Simulation summary

According to r2SCAN+U, Zn2Mn3O8 (R-3m) has a ΔEf of -1.75 eV/atom.

According to r2SCAN+rVV10, Rb₅Pd₂Cl₉ (C2/m) has a ΔEf of -1.72 eV/atom.

At the DFT-PBE level, Sb₂O₃ (P6₃) shows a ΔEf of -1.25 eV/atom. When Sb4O6 (cubic, Fd-3m) is measured, the formation enthalpy is -1423.2 kJ/mol (298 K).

At the DFT (r2SCAN) level, LiBi (P4/mmm) shows a ΔEf of -0.41 eV/atom.

According to DFT (r2SCAN), Ca(IO₃)₂ (C2/c) has a ΔEf of -1.08 eV/atom. When Ca(IO3)2 (P21/c) is measured, the formation enthalpy is -1002.5 kJ/mol, or -1.1545 eV/atom (single crystal, 298 K).

At the DFT (r2SCAN) level, BaLaAlO4 (P4/mmm) shows a ΔEf of -3.31 eV/atom.

According to DFT (r2SCAN), BaMg₄CdP₄ (P3̄m1) has a ΔEf of -0.82 eV/atom.

According to r2SCAN+rVV10, Na₅Ti₃O₈ (R3̄m) has a ΔEf of -2.68 eV/atom.

According to DFT (r2SCAN), SmCd4In (F-43m) has a ΔEf of -0.14 eV/atom.

At the r2SCAN+U+rVV10 level, beta-Ni(OH)₂ shows a ΔEf of -1.16 eV/atom. In experiments on Ni(OH)2 (P-3m1), the formation enthalpy is -529.7 kJ/mol, or -1.098 eV/atom (298 K).

At the r2SCAN+rVV10 level, Cs₂HgCl₄ (P2₁/m) shows a ΔEf of -1.73 eV/atom.

At the DFT (r2SCAN) level, CaBeO₂ (P2₁/c) shows a ΔEf of -3.04 eV/atom.